Calculated properties

formula & space group & method & net spin moment [μ_B/atom] \\
\hline
V2Co3Zn & P4/mmm & r2SCAN & 0.0 \\
CaMnGe & P4/nmm & r2SCAN & 0.0 \\
SrMnPoO$_6$ & P312, no. 149 & r2SCAN & 0.0 \\
C$_9$H$_{16}$CuN$_2$O$_7$ & P$\bar{1}$, no. 2 & r2SCAN+rVV10 & 0.0 \\
MgHf$_2$Ti$_2$ & Cmmm, no. 65 & r2SCAN & 0.0 \\
FeRu4Ir7 & P-1 & r2SCAN & 0.0 \\
EuAg2InS4 & I-42m & r2SCAN & 0.8 \\
PuIn$_3$ & Pm$\bar{3}$m, no. 221 & r2SCAN & 0.0 \\